Simulation summary

With DFT-r2SCAN, we obtain for YGa2Al (Cmcm) an E_form of -0.50 eV/atom.
Calculations on SbVW (I4/mmm, no. 139) with r²SCAN+rVV10 yield an E_form of -0.04 eV/atom.
Calculations on CoNi₂O₂₄P₆V₃ (P1, no. 1) with r²SCAN+U yield a me* (DOS) of 19 mₑ, a conduction-band effective DOS at 300 K of 2.1e+21 cm^-3, a CB1–CB2 separation within the CBM spin channel of 0.00 eV, an E_CBM(opposite spin) − E_CBM of 0.00 eV, an effective hole mass for density of states calculations of 13 mₑ and an effective density of states in the valence band at 300 K of 1.2e+21 cm^-3.
With DFT-r2SCAN, we obtain for Ba₃N₃Os (P6₃/m, no. 176) a calculated lowest direct bandgap of 0.55 eV and a calculated SOC-corrected band gap of 0.29 eV.
With r²SCAN + SOC, we obtain for HHgS (P2₁/c, no. 14) a spin splitting ΔEVB of 0.00 meV, a valence-band spin-splitting strength αv of 0.00 eV Å, a spin splitting of the conduction band of 0.00 meV and a spin-splitting parameter α of the conduction band of 0.00 eV Å.
With DFT-r2SCAN, we obtain for In₃Rh₄Zn (P4/mmm, no. 123) an In 5p electron count per atom (filled states) of 2.0 and an In 5p-band center vs. EF (occupied states) of -4.21 eV.
Calculations on O₄PdRu (P2₁/c, no. 14) with DFT-r2SCAN yield a total magnetic moment per atom of 0.00 Bohr magnetons per atom.
With DFT-r2SCAN, we obtain for Au₃In₅Y₂ (Cmc2₁, no. 36) a calculated SOC-corrected band gap of 0.00 eV.
With r²SCAN+U+rVV10, we obtain for C₃H₇CoNO₇ (P2₁2₁2₁, no. 19) a N-site Vzz of 8.83 ×10²¹ V/m², a N-site field-gradient asymmetry parameter of 0.13, a N quadrupolar coupling constant CQ (absolute value) of 4.36 MHz, a highest-frequency N NQR line of 3.42 MHz, a Co-site Vzz of 10.4 ×10²¹ V/m² and a Co-site field-gradient asymmetry parameter of 0.22.
With r²SCAN+rVV10, we obtain for BaGd2Te4 (Pnma) a me* (DOS) of 0.58 mₑ, a conduction-band effective DOS at 300 K of 1.1e+19 cm^-3, a CB1–CB2 separation within the CBM spin channel of 0.18 eV, a hole effective mass of 0.62 mₑ, an effective hole mass for density of states calculations of 0.97 mₑ and an effective density of states in the valence band at 300 K of 2.4e+19 cm^-3.
With r²SCAN+rVV10, we obtain for C₈H₈O₂Se (P1̄, no. 2) a minimum carbon–hydrogen bond distance d_min of 1.09 Å, a minimum carbon–oxygen bond distance d_min of 1.30 Å, a nearest-neighbour C–C distance of 1.38 Å and a minimum carbon–selenium bond distance d_min of 1.84 Å.
With DFT-r2SCAN, we obtain for Co₂InNb (Fm3̄m, no. 225) a net magnetization of 0.40 T and an electron spin polarisation at εF of 95 %.
Calculations on CTe₃Ti₃ (P2₁/m, no. 11) with DFT-r2SCAN yield an imaginary dielectric function ε2 (interband only) at 0.5 eV of 27, an imaginary dielectric function ε2 (interband only) at 0.75 eV of 16, an imaginary dielectric function ε2 (interband only) at 1 eV of 13, an imaginary dielectric function ε2 (interband only) at 1.25 eV of 19, an imaginary dielectric function ε2 (interband only) at 1.5 eV of 17 and an imaginary dielectric function ε2 (interband only) at 2 eV of 13.
Calculations on C₁₀La₄Y (Fmmm, no. 69) with DFT-r2SCAN yield a wavelength at the reflectance minimum of 430 nm and a minimum reflectance of the dip of 7 %.
Calculations on the 119Sn Mössbauer effect in AlMg₂Rh₄Sn (P4/mmm, no. 123) with DFT-r2SCAN yield a Sn IS vs. CaSnO₃ or SnO₂ of 1.25 mm/s, a quadrupolar splitting for Sn of -0.09 mm/s, a Sn-site Vzz of 1.08 ×10²¹ V/m² and a Sn-site field-gradient asymmetry parameter of 0.00.
With r²SCAN+rVV10, we obtain for BaCuRhSr (R3m, no. 160) an elastic stiffness constant C11 of 68.5 GPa, an elastic stiffness constant C12 of 30.0 GPa, an elastic stiffness constant C13 of 7.2 GPa, an elastic stiffness constant C33 of 32.5 GPa, an elastic stiffness constant C44 of 3.1 GPa and an elastic stiffness constant C14 of 1.2 GPa.